First-principles data

## Mn2Ge, (10-10) film, about 14 Å thick, with Ni for the outermost Mn
HSEsol results
N(E) within ~0.2 eV of EF: 0.323 states/eV per atom
spin polarisation near the Fermi level: -11.70 %
maximum local spin moment: 3.965 μ_B

## IrRh2In3 (Cmmm), (010) surface, 19.7 Å film
DFT-PBEsol results
N(E) within ~0.2 eV of EF: 0.444 states/eV per atom

## Sc2GaSn3(001) surface (I41/amd, No. 141), 7.5 Å thick layer
HISS results
N(E) within ~0.2 eV of EF: 0.708 states/eV per atom

## BaPtIn3 (I4mm), (100) surface, 9.5 Å film
DFT-PBEsol results
N(E) within ~0.2 eV of EF: 0.537 states/eV per atom

## WTiO4 (P21212), (100) surface, 7.0 Å film
DFT-PBEsol results
remark: doubtful: the average over energy may be far from the value at the Fermi level itself, and can even change the other way
N(E) within ~0.2 eV of EF: 0.557 states/eV per atom

## Sc8FeCu2(110) surface (C2/m, No. 12), 13.4 Å thick layer
DFT-PBEsol results
N(E) within ~0.2 eV of EF: 1.055 states/eV per atom

## HfTaSe (P4/nmm, No. 129), 2D slab, number of layers: 2
r2SCAN+D3(BJ) results
N(E) within ~0.2 eV of EF: 0.567 states/eV per atom

## In3Te(001) surface (Pnma, No. 62), 12.9 Å thick layer
DFT (r2SCAN) results
remark: doubtful
N(E) within ~0.2 eV of EF: 0.377 states/eV per atom

## Ca4RhAg3 (R-3m), (10-10) surface, 5.8 Å film
HSEsol results
N(E) within ~0.2 eV of EF: 0.419 states/eV per atom

## ScZrGe(001) surface (P4/nmm, No. 129), 7.5 Å thick layer
DFT (LDA) results
N(E) within ~0.2 eV of EF: 0.676 states/eV per atom

## CaPt2GaSi(100) surface (P4/nmm, No. 129), 6.2 Å thick layer
DFT-PBEsol results
N(E) within ~0.2 eV of EF: 0.441 states/eV per atom

## Y2ZnIn(110) surface (Fm-3m, No. 225), 5.1 Å thick layer
DFT (LDA) results
N(E) within ~0.2 eV of EF: 1.104 states/eV per atom